Simulation summary

Zr4TeSe3 (space group I4mm) / r²SCAN / density of states within about 0.4 eV of the Fermi level 0.559 states/eV per atom / highest zone-centre vibration of the computed cell 224.5 cm⁻¹ / energy of mixing from ZrSe and ZrTe in the P4/nmm structure 12.74 meV/atom
MnFeIr6Al4 (space group C2/m) / HISS / density of states within about 0.4 eV of the Fermi level 0.106 states/eV per atom / spin polarisation near the Fermi level 43.98 % / largest spin moment on one atom 4.228 μB / energy of mixing from MnIr3Al2 and FeIr3Al2 in the P-3m1 structure -17.69 meV/atom
MgSi (space group Pnma) / optB86b-vdW / density of states within about 0.4 eV of the Fermi level 0.288 states/eV per atom
NbCrC2 (space group P4/mmm) / LDA (VWN) / density of states within about 0.4 eV of the Fermi level 0.680 states/eV per atom / spin polarisation near the Fermi level 38.12 % / largest spin moment on one atom 1.645 μB
GaAl₅P₅Sb (space group #156) / LDA / density of states within about 0.4 eV of the Fermi level 0.054 states/eV per atom
SnPbGe₇Si (space group #8) / PBEsol / density of states within about 0.4 eV of the Fermi level 0.086 states/eV per atom / highest zone-centre vibration of the computed cell 347.1 cm⁻¹ / energy of mixing from Sn2Ge7Si and Pb2Ge7Si in the Imm2 structure 0.953 meV/atom
Zr3TiPb2O4 (space group Amm2) / r²SCAN+rVV10 / density of states within about 0.4 eV of the Fermi level 0.380 states/eV per atom / spin polarisation near the Fermi level 28.98 % / largest spin moment on one atom 1.058 μB / energy of mixing from Zr2PbO2 and Ti2PbO2 in the I4/mmm structure -4.147 meV/atom
CoCu₇ (space group #69) / HSE12s / density of states within about 0.4 eV of the Fermi level 0.240 states/eV per atom / largest spin moment on one atom 2.058 μB
TaNbTiSnS₈ (space group #2) / rev-vdW-DF2 / density of states within about 0.4 eV of the Fermi level 0.411 states/eV per atom
rock-salt indium monoarsenide (space group #225) / v2-sregTM / density of states within about 0.4 eV of the Fermi level 0.511 states/eV per atom
CdPb₃S₄ (space group #221) / LDA / density of states within about 0.4 eV of the Fermi level 0.136 states/eV per atom / shear modulus (Hill average) 35.50 GPa / Young's modulus (Hill average) 90.82 GPa / highest zone-centre vibration of the computed cell 157.7 cm⁻¹ / Poisson's ratio (Hill average) 0.279 / longitudinal speed of sound in a polycrystal 3.882 km/s
NaLaVO4 (space group P4/nmm), -1.5% uniaxial strain along [001] / optB88-vdW (remark: not the ground state) / density of states within about 0.4 eV of the Fermi level 0.411 states/eV per atom / spin polarisation near the Fermi level 70.33 % / largest spin moment on one atom 0.805 μB
lanthanum aluminum germanide (LaAlGe) (space group #109) / optB86b-vdW / density of states within about 0.4 eV of the Fermi level 0.329 states/eV per atom
ordered Al₀.₅In₀.₅Se (space group #123) / r²SCAN / density of states within about 0.4 eV of the Fermi level 0.428 states/eV per atom / highest zone-centre vibration of the computed cell 168.5 cm⁻¹ / energy of mixing from InSe and AlSe in the Fm-3m structure 51.81 meV/atom
Ti4S2Se5Te (space group P3m1) / rVV10 / density of states within about 0.4 eV of the Fermi level 0.455 states/eV per atom / shear modulus (Hill average) 22.08 GPa / Young's modulus (Hill average) 55.29 GPa / elastic constant C11 104.7 GPa / elastic constant C12 27.07 GPa / elastic constant C13 15.85 GPa
Ca₂RuIrGaSi (space group #25) / LDA / density of states within about 0.4 eV of the Fermi level 0.391 states/eV per atom